Task: estimate the r2SCAN + SOC result for C<sub>3</sub>H<sub>5</sub>CuN<sub>4</sub>S (P2<sub>1</sub>/c, #14).
Answer: spin-orbit-induced spin splitting in the valence band 0.00 meV, valence-band spin-splitting coefficient α 0.00 eV Å, SOC-induced conduction-band spin splitting 0.00 meV and coefficient α of the linear-in-k spin splitting in the conduction band 0.00 eV Å

Task: estimate the r2SCAN + SOC result for C<sub>21</sub>H<sub>34</sub>O<sub>4</sub>SSi (P1, #1).
Answer: spin-orbit-induced spin splitting in the valence band 2 meV and SOC-induced conduction-band spin splitting 1 meV

Q: What does r2SCAN + SOC give for LiCa<sub>2</sub>ReN<sub>4</sub> (P2<sub>1</sub>/m, #11)?
A: The spin-orbit-induced spin splitting in the valence band is 0.00 meV, the valence-band spin-splitting coefficient α is 0.00 eV Å, the SOC-induced conduction-band spin splitting is 0.00 meV and the coefficient α of the linear-in-k spin splitting in the conduction band is 0.00 eV Å.

Q: What does r2SCAN + SOC give for Rb<sub>4</sub>MgCl<sub>6</sub> (R-3c, #167)?
A: The spin-orbit-induced spin splitting in the valence band is 0.00 meV, the valence-band spin-splitting coefficient α is 0.00 eV Å, the SOC-induced conduction-band spin splitting is 0.00 meV and the coefficient α of the linear-in-k spin splitting in the conduction band is 0.00 eV Å.

Q: What does r2SCAN + SOC give for RaPoO<sub>3</sub> (P2<sub>1</sub>/m, #11)?
A: The spin-orbit-induced spin splitting in the valence band is 0.00 meV, the valence-band spin-splitting coefficient α is 0.00 eV Å, the SOC-induced conduction-band spin splitting is 0.00 meV and the coefficient α of the linear-in-k spin splitting in the conduction band is 0.00 eV Å.

Q: What does r2SCAN + SOC give for C<sub>17</sub>H<sub>10</sub>F<sub>4</sub>N<sub>2</sub> (P-1, #2)?
A: The spin-orbit-induced spin splitting in the valence band is 0.00 meV, the valence-band spin-splitting coefficient α is 0.00 eV Å, the SOC-induced conduction-band spin splitting is 0.00 meV and the coefficient α of the linear-in-k spin splitting in the conduction band is 0.00 eV Å.

Task: estimate the r2SCAN + SOC result for LuNbN<sub>2</sub> (P6<sub>3</sub>/mmc, #194).
Answer: spin-orbit-induced spin splitting in the valence band 0.00 meV, valence-band spin-splitting coefficient α 0.00 eV Å, SOC-induced conduction-band spin splitting 0.00 meV and coefficient α of the linear-in-k spin splitting in the conduction band 0.00 eV Å

Q: What does r2SCAN + SOC give for NaPtPS4 (I4/mcm)?
A: The spin-orbit-induced spin splitting in the valence band is 0.00 meV, the valence-band spin-splitting coefficient α is 0.00 eV Å, the SOC-induced conduction-band spin splitting is 0.00 meV and the coefficient α of the linear-in-k spin splitting in the conduction band is 0.00 eV Å.

Q: What does r2SCAN + SOC give for FrSeO2Cl (P21/m)?
A: The spin-orbit-induced spin splitting in the valence band is 0.00 meV, the valence-band spin-splitting coefficient α is 0.00 eV Å, the SOC-induced conduction-band spin splitting is 0.00 meV and the coefficient α of the linear-in-k spin splitting in the conduction band is 0.00 eV Å.

Q: What does r2SCAN + SOC give for Na3AsSO3·7H2O (P21)?
A: The spin-orbit-induced spin splitting in the valence band is 3 meV and the SOC-induced conduction-band spin splitting is 0.00 meV.

Task: estimate the r2SCAN + SOC result for KTlZnCl4 (P21/m).
Answer: spin-orbit-induced spin splitting in the valence band 0.00 meV, valence-band spin-splitting coefficient α 0.00 eV Å, SOC-induced conduction-band spin splitting 0.00 meV and coefficient α of the linear-in-k spin splitting in the conduction band 0.00 eV Å

Q: What does r2SCAN + SOC give for OsOF4 (P21/c)?
A: The spin-orbit-induced spin splitting in the valence band is 0.00 meV, the valence-band spin-splitting coefficient α is 0.00 eV Å, the SOC-induced conduction-band spin splitting is 0.00 meV and the coefficient α of the linear-in-k spin splitting in the conduction band is 0.00 eV Å.

Task: estimate the r2SCAN + SOC result for C<sub>13</sub>H<sub>9</sub>AuCl<sub>3</sub>N (P-1, #2).
Answer: spin-orbit-induced spin splitting in the valence band 0.00 meV, valence-band spin-splitting coefficient α 0.00 eV Å, SOC-induced conduction-band spin splitting 0.00 meV and coefficient α of the linear-in-k spin splitting in the conduction band 0.00 eV Å

Task: estimate the r2SCAN + SOC result for Rb<sub>3</sub>(B<sub>12</sub>H<sub>12</sub>)Cl (R-3m, #166).
Answer: spin-orbit-induced spin splitting in the valence band 0.00 meV, valence-band spin-splitting coefficient α 0.00 eV Å, SOC-induced conduction-band spin splitting 0.00 meV and coefficient α of the linear-in-k spin splitting in the conduction band 0.00 eV Å

Q: What does r2SCAN + SOC give for K<sub>2</sub>SnTe<sub>3</sub>O<sub>12</sub> (R-3m, #166)?
A: The spin-orbit-induced spin splitting in the valence band is 0.00 meV, the valence-band spin-splitting coefficient α is 0.00 eV Å, the SOC-induced conduction-band spin splitting is 0.00 meV and the coefficient α of the linear-in-k spin splitting in the conduction band is 0.00 eV Å.

Q: What does r2SCAN + SOC give for KTlPtF6 (P-31c)?
A: The spin-orbit-induced spin splitting in the valence band is 0.00 meV, the valence-band spin-splitting coefficient α is 0.00 eV Å, the SOC-induced conduction-band spin splitting is 0.00 meV and the coefficient α of the linear-in-k spin splitting in the conduction band is 0.00 eV Å.